Calculated properties

formula, method, remark, dissociation energy at 0 K [eV]
gas-phase dissociation SiH2(OMe)⁻ → SiH(OMe)⁻ + H, ωB97M-V//ωB97X-D3(BJ), not checked against measurements, 3.28
the gas-phase dissociation GaCl2(OiPr)⁻ → GaCl2⁻ + OiPr, ωB97M-V//ωB97X-D3(BJ), not checked against measurements, 2.10
gas-phase fragmentation of the MoCl5(AsH3)⁻ anion to MoCl4(AsH3)⁻ and atomic chlorine, ωB97M-V//ωB97X-D3(BJ), not checked against measurements; far from the other functionals, 2.87
gas-phase dissociation CuCp(N2)⁺ → CuCp⁺ + N2, ωB97M-V//ωB97X-D3(BJ), not checked against measurements; a structure keeps a stray imaginary mode, 0.93
dissociation of Ru(CO)4(OH2)⁺ into Ru(CO)3(OH2)⁺ and CO in the gas phase, ωB97M-V//ωB97X-D3(BJ), not checked against measurements; far from the other functionals, 0.88
gas-phase dissociation SnCl3(SMe)⁺ → SnCl2(SMe) + Cl⁺, ωB97M-V//ωB97X-D3(BJ), not checked against measurements, 7.22
the gas-phase dissociation IrOF4⁺ → IrF4⁺ + O, ωB97M-V//ωB97X-D3(BJ), not checked against measurements; a ground state's spin is unsure, 3.11
the gas-phase dissociation SiMe(NHMe)⁺ → SiMe + NHMe⁺ (rearranged), ωB97M-V//ωB97X-D3(BJ), not checked against measurements, 2.51